First-principles data

BaCdOSe (P63mc) | r2SCAN meta-GGA | shear modulus 21 GPa | Young's modulus 56 GPa
ditellurium pentoxide (Te2O5) (P21, no. 4) | r2SCAN+rVV10 | magnetic moment 0.00 μB/atom
Cr2Ir2C (R-3m) | r2SCAN meta-GGA | magnetic moment 0.00 μB/atom
MoBrCl3 (C2/m, no. 12) | HSE06 hybrid DFT | calculated band gap 0.81 eV
WCrSe4 (P-6m2, no. 187) | r2SCAN+rVV10 | density 7.40 g/cm³ | energy above competing phases 81 meV/atom | cohesive energy 4.40 eV/atom | states at Fermi level 0.15 per eV per atom
K4SeI2 (Cmce, no. 64) | r2SCAN+rVV10 | calculated band gap 1.92 eV
C2H9P2O6N (P-1, no. 2) | r2SCAN+rVV10 | shear modulus 11 GPa | Young's modulus 28 GPa
Cu4TiS4 (I-42m) | HSE06, without spin-orbit coupling | calculated band gap in the cell 2.40 eV
Li2Fe(CO3)2 (P21/c) | r2SCAN meta-GGA | volume 12.8 Å³/atom
V3PaO6 (R3, no. 146) | r2SCAN meta-GGA | bulk modulus 167 GPa
HfSb2 (Immm), no spin | r2SCAN+rVV10 | formation energy -0.40 eV/atom
Cu2Y2O5 (Pna21, no. 33) | HSE06 hybrid DFT | calculated band gap 3.60 eV